DFT results

tetragonal Sc4ZrN4 in I4/m | SevenNet-0 (machine-learned potential) | elastic constant C44 79.92 GPa | Poisson's ratio (Hill average) 0.293 | longitudinal speed of sound in a polycrystal 7.921 km/s | transverse speed of sound in a polycrystal 4.285 km/s | elastic Debye temperature 607.5 K
tetragonal CaAlNbIr2 in I-4m2 | PET-OMat-S (machine-learned potential) | elastic constant C44 35.83 GPa | Poisson's ratio (Hill average) 0.368 | longitudinal speed of sound in a polycrystal 4.443 km/s | transverse speed of sound in a polycrystal 2.033 km/s | elastic Debye temperature 253.0 K
hexagonal TaNi5 in P-62m | PET-OMat-S (machine-learned potential) | elastic constant C44 67.06 GPa | Poisson's ratio (Hill average) 0.353 | longitudinal speed of sound in a polycrystal 5.237 km/s | transverse speed of sound in a polycrystal 2.498 km/s | elastic Debye temperature 367.4 K
tetragonal Ti2ZnAl in I4/mmm | MACE-MPA-0 (machine-learned potential) | elastic constant C44 114.5 GPa | Poisson's ratio (Hill average) 0.271 | longitudinal speed of sound in a polycrystal 6.514 km/s | transverse speed of sound in a polycrystal 3.649 km/s | elastic Debye temperature 481.4 K
tetragonal AgCuTlInS4 in I-4 | DFT (LDA) | elastic constant C44 29.20 GPa | Poisson's ratio (Hill average) 0.369 | longitudinal speed of sound in a polycrystal 4.123 km/s | transverse speed of sound in a polycrystal 1.878 km/s | elastic Debye temperature 224.1 K
tetragonal YAu3Ge in P4mm | PET-MAD-S 1.6 (machine-learned potential) | elastic constant C44 28.61 GPa | Poisson's ratio (Hill average) 0.383 | longitudinal speed of sound in a polycrystal 3.421 km/s | transverse speed of sound in a polycrystal 1.491 km/s | elastic Debye temperature 184.1 K
tetragonal ScGeS in P4/nmm | MACE-MPA-0 (machine-learned potential) | elastic constant C44 46.34 GPa | Poisson's ratio (Hill average) 0.213 | longitudinal speed of sound in a polycrystal 5.804 km/s | transverse speed of sound in a polycrystal 3.505 km/s | elastic Debye temperature 441.1 K
MgHfAgZn in F-43m | BEEF-vdW | elastic constant C44 58.20 GPa | Drude plasma energy (mean over directions) 5.024 eV | resistivity times mean free path, ρλ (mean over directions) 12.59 10⁻¹⁶ Ω m² | Poisson's ratio (Hill average) 0.311 | longitudinal speed of sound in a polycrystal 4.040 km/s | transverse speed of sound in a polycrystal 2.116 km/s
cubic LiCuS in F-43m | DFT-PBEsol | elastic constant C44 51.49 GPa | Poisson's ratio (Hill average) 0.256 | longitudinal speed of sound in a polycrystal 5.775 km/s | transverse speed of sound in a polycrystal 3.309 km/s | elastic Debye temperature 456.9 K
Ge4MgSSe4 in R3m | MACE-MPA-0 (machine-learned potential) | elastic constant C44 9.28 GPa | Poisson's ratio (Hill average) 0.292 | longitudinal speed of sound in a polycrystal 3.131 km/s | transverse speed of sound in a polycrystal 1.696 km/s | elastic Debye temperature 199.9 K
trigonal Cs2KCl3 in P-3m1 | PET-MAD-S 1.6 (machine-learned potential) | elastic constant C44 12.49 GPa | Poisson's ratio (Hill average) 0.284 | longitudinal speed of sound in a polycrystal 2.947 km/s | transverse speed of sound in a polycrystal 1.619 km/s | elastic Debye temperature 159.1 K
Mg6ZnSe3Te4 in R3m | PET-MAD-S 1.6 (machine-learned potential) | elastic constant C44 13.43 GPa | Poisson's ratio (Hill average) 0.329 | longitudinal speed of sound in a polycrystal 4.061 km/s | transverse speed of sound in a polycrystal 2.052 km/s | elastic Debye temperature 221.1 K
tetragonal MoAl4 in I4/m | MACE-MPA-0 (machine-learned potential) (remark: doubtful: the cell is unstable against strain in DFT) | elastic constant C44 112.0 GPa | Poisson's ratio (Hill average) 0.263 | longitudinal speed of sound in a polycrystal 7.598 km/s | transverse speed of sound in a polycrystal 4.310 km/s | elastic Debye temperature 581.2 K
rhombohedral ScAsO3 in R3m | PET-MAD-S 1.6 (machine-learned potential) | elastic constant C44 24.88 GPa | Poisson's ratio (Hill average) 0.338 | longitudinal speed of sound in a polycrystal 5.968 km/s | transverse speed of sound in a polycrystal 2.951 km/s | elastic Debye temperature 404.4 K
tetragonal Mg2SnGeAs4 in I-4 | PET-MAD-S 1.6 (machine-learned potential) | elastic constant C44 35.23 GPa | Poisson's ratio (Hill average) 0.298 | longitudinal speed of sound in a polycrystal 4.528 km/s | transverse speed of sound in a polycrystal 2.427 km/s | elastic Debye temperature 271.4 K
CsRbCd2As2 in P4mm | PET-MAD-S 1.6 (machine-learned potential) | elastic constant C44 10.51 GPa | Poisson's ratio (Hill average) 0.236 | longitudinal speed of sound in a polycrystal 2.703 km/s | transverse speed of sound in a polycrystal 1.589 km/s | elastic Debye temperature 167.0 K
CdTl4Sb4Te in R3m | DFT-PBEsol | elastic constant C44 12.52 GPa | Poisson's ratio (Hill average) 0.328 | longitudinal speed of sound in a polycrystal 2.798 km/s | transverse speed of sound in a polycrystal 1.415 km/s | elastic Debye temperature 142.6 K
rhombohedral Sc2SbAs in R-3m | PET-OMAD-S (machine-learned potential) | elastic constant C44 63.75 GPa | Poisson's ratio (Hill average) 0.276 | longitudinal speed of sound in a polycrystal 4.930 km/s | transverse speed of sound in a polycrystal 2.744 km/s | elastic Debye temperature 324.7 K
rhombohedral Hg3ZnS3Te in R3m | Stillinger-Weber (force field) | elastic constant C44 21.88 GPa | Poisson's ratio (Hill average) 0.342 | longitudinal speed of sound in a polycrystal 3.666 km/s | transverse speed of sound in a polycrystal 1.799 km/s | elastic Debye temperature 203.7 K
cubic AgAlSn in F-43m | DFT-PBEsol | elastic constant C44 18.07 GPa | Drude plasma energy (mean over directions) 7.044 eV | resistivity times mean free path, ρλ (mean over directions) 11.53 10⁻¹⁶ Ω m² | Poisson's ratio (Hill average) 0.412 | longitudinal speed of sound in a polycrystal 3.766 km/s | transverse speed of sound in a polycrystal 1.457 km/s
rhombohedral In4AlAs4Sb in R3m | PET-MAD-S 1.6 (machine-learned potential) | elastic constant C44 22.51 GPa | Poisson's ratio (Hill average) 0.302 | Vickers hardness (empirical estimate) 3.781 GPa | longitudinal speed of sound in a polycrystal 4.083 km/s | transverse speed of sound in a polycrystal 2.174 km/s | elastic Debye temperature 236.9 K
tetragonal TiNbIr6 in P4/mmm | PET-MAD-S 1.6 (machine-learned potential) | elastic constant C44 226.4 GPa | Poisson's ratio (Hill average) 0.221 | longitudinal speed of sound in a polycrystal 5.320 km/s | transverse speed of sound in a polycrystal 3.184 km/s | elastic Debye temperature 429.3 K
hexagonal SrIrZn in P-6m2 | PET-OMat-S (machine-learned potential) | elastic constant C44 24.58 GPa | Poisson's ratio (Hill average) 0.334 | longitudinal speed of sound in a polycrystal 3.456 km/s | transverse speed of sound in a polycrystal 1.726 km/s | elastic Debye temperature 201.3 K
trigonal AsSeI in P3m1 | PET-OMat-S+D3(BJ) (machine-learned potential) | elastic constant C44 8.16 GPa | Poisson's ratio (Hill average) 0.265
La2Co2I in P-6m2 | MACE-MPA-0 (machine-learned potential) | elastic constant C44 16.11 GPa | Poisson's ratio (Hill average) 0.339 | longitudinal speed of sound in a polycrystal 3.232 km/s | transverse speed of sound in a polycrystal 1.597 km/s | elastic Debye temperature 180.1 K
rhombohedral In4BPSb4 in R3m | DFT-PBEsol | elastic constant C44 21.64 GPa | Poisson's ratio (Hill average) 0.309 | Vickers hardness (empirical estimate) 3.367 GPa | longitudinal speed of sound in a polycrystal 3.793 km/s | transverse speed of sound in a polycrystal 1.994 km/s | elastic Debye temperature 215.4 K
trigonal Zn6SeTe5 in P3m1 | PET-OMat-S (machine-learned potential) | elastic constant C44 18.08 GPa | Poisson's ratio (Hill average) 0.292 | longitudinal speed of sound in a polycrystal 3.679 km/s | transverse speed of sound in a polycrystal 1.994 km/s | elastic Debye temperature 216.7 K
Fe2Ga2Ge in P-3m1 | SevenNet-0 (machine-learned potential) (remark: not the ground state) | elastic constant C44 22.91 GPa | Poisson's ratio (Hill average) 0.379 | longitudinal speed of sound in a polycrystal 3.949 km/s | transverse speed of sound in a polycrystal 1.744 km/s | elastic Debye temperature 242.3 K
rhombohedral In2Ga2AlSb5 in R3m | DFT-PBEsol | elastic constant C44 22.32 GPa | Poisson's ratio (Hill average) 0.281 | Vickers hardness (empirical estimate) 3.682 GPa | longitudinal speed of sound in a polycrystal 3.860 km/s | transverse speed of sound in a polycrystal 2.131 km/s | elastic Debye temperature 224.9 K
Na2CdSnBr6 in R3 | PET-MAD-S 1.6 (machine-learned potential) | elastic constant C44 11.24 GPa | Poisson's ratio (Hill average) 0.330 | longitudinal speed of sound in a polycrystal 2.964 km/s | transverse speed of sound in a polycrystal 1.492 km/s | elastic Debye temperature 158.9 K
rhombohedral HgZn4SSe4 in R3m | PET-OMat-S (machine-learned potential) | elastic constant C44 21.81 GPa | Poisson's ratio (Hill average) 0.305 | longitudinal speed of sound in a polycrystal 3.930 km/s | transverse speed of sound in a polycrystal 2.081 km/s | elastic Debye temperature 239.3 K
trigonal In3NAsSb in P3m1 | MACE-MPA-0 (machine-learned potential) | elastic constant C44 13.32 GPa | Poisson's ratio (Hill average) 0.377 | Vickers hardness (empirical estimate) 2.146 GPa | longitudinal speed of sound in a polycrystal 3.530 km/s | transverse speed of sound in a polycrystal 1.570 km/s | elastic Debye temperature 176.6 K